Computed values

r2SCAN run on rhombohedral V2BeC2 in R-3m, no. 166 finished: V/N = 8.8 Å³ per atom
r2SCAN run on monoclinic La2TiO3S2 in Cm, no. 8 finished: V/N = 19.0 Å³ per atom
r2SCAN run on Li2Mg2TeO6 in C2/m finished: V/N = 10.4 Å³ per atom
PBEsol run on BaNiBeP2 in I-4m2 finished: V/N = 17.3 Å³ per atom
r2SCAN+rVV10 run on orthorhombic BeGeN2 in Pna2_1, no. 33 finished: V/N = 9.1 Å³ per atom
r2SCAN+rVV10 run on CdThSe3 in Cmcm finished: V/N = 25.5 Å³ per atom
rev-vdW-DF2 run on trigonal Sb2SeI in P-3m1, no. 164 finished: V/N = 33.1 Å³ per atom
r2SCAN run on cubic Sr3B2N4 in Pm-3m, no. 221 finished: V/N = 16.5 Å³ per atom
r2SCAN+rVV10 run on monoclinic NbO2Br in Cm, no. 8 finished: V/N = 20.2 Å³ per atom
r2SCAN run on RhIrSn in Pnma finished: V/N = 15.9 Å³ per atom
r2SCAN run on W2Re2Al11 in P-1 finished: V/N = 15.3 Å³ per atom
r2SCAN run on K2Li3InO4 in P21/c finished: V/N = 13.3 Å³ per atom